DFT-r2SCAN predicts that cubic Rb2SrCdCl6 (space group Fm-3m) has a cell volume per atom of 31.9 A^3/atom. BEEF-vdW predicts that orthorhombic GaAl2As2Sb (space group Imm2) has a cell volume per atom of 25.9 A^3/atom. DFT-r2SCAN predicts that monoclinic YScAl2N4 (space group P2/m) (biaxial ε_∥ = +2.4%, (001) plane) has a cell volume per atom of 11.1 A^3/atom. PET-OMAD-S (machine-learned potential) gives orthorhombic Pb3CdSn2Te6 (space group Amm2) a cell volume per atom of 31.6 A^3/atom. r2SCAN+D3(BJ) predicts that rhombohedral H6O2ICl (space group R3m) (biaxial ε_∥ = -2%, (0001) plane) has a cell volume per atom of 13.7 A^3/atom. DFT-HSE06 gives tetragonal Cs2MoCl5 (space group P4/mmm) (remark: not the ground state) a cell volume per atom of 36.0 A^3/atom. OFR2 gives monoclinic In2GaAlP3Bi (space group Cm) a cell volume per atom of 25.2 A^3/atom. BEEF-vdW predicts that orthorhombic Sc2HfTe4 (space group Cmmm) has a cell volume per atom of 28.5 A^3/atom.